Task: estimate the r²SCAN+U+rVV10 result for rhombohedral CoAl(BO₃)₂ (space group R3̄, No. 148).
Answer: G 159 GPa and Young's modulus E 389 GPa

Task: estimate the G₀W₀@r²SCAN result for NbF3 (space group Pm-3m).
Answer: reduction in band dispersion at EF by G₀W₀ corrections to r²SCAN 22 %, r2SCAN+G0W0 occupied QP bandwidth 1.03 eV and G0W0 quasiparticle weight at the Fermi level (r2SCAN starting point) 0.43

Task: estimate the r²SCAN+rVV10 result for orthorhombic KBeP (space group Pnma, No. 62) (temperature: 300).
Answer: highest principal lattice thermal conductivity (LTC) at 300 K from an r2SCAN phonon BTE calculation 9.34 W/m-K, direction-averaged phonon thermal conductivity of the isotopically pure crystal at 300 K from the Boltzmann transport equation with r2SCAN 4.06 W/m-K, fractional four-phonon contribution to the inverse lifetime of heat-carrying phonons at 300 K from Boltzmann transport theory at the r2SCAN level 22.0 %, phonon mean free path at which the normalized cumulative κL reaches 0.5 (BTE with r2SCAN, T = 300 K) 7.8 nm, κ_lat along the a axis at 300 K from the phonon Boltzmann equation in r2SCAN 1.35 W/m-K and lattice contribution to the thermal conductivity along b at 300 K (Boltzmann transport, r2SCAN meta-GGA) 9.34 W/m-K

Q: What does r²SCAN give for monoclinic CsTaMoReTe₃ (space group P2₁/m, No. 11)?
A: The atomic volume is 30.6 A^3/atom.